DFT results

zinc-blende indium phosphide, Os_In, charge +1, atom: P with 1 Os at 2.27 Å and 3 In at 2.64 Å, 2.3 Å from the defect; r2SCAN ΔSCF (remark: such values missed their lab check, which had only other elements; one k-point can split like atoms by about 0.3 eV); core-level P 2p binding-energy shift (relative to the perfect crystal) 0.66 eV; initial-state part of the P 2p shift (relative to the perfect crystal) 0.74 eV; final-state (screening) part of the P 2p shift (relative to the perfect crystal) -0.08 eV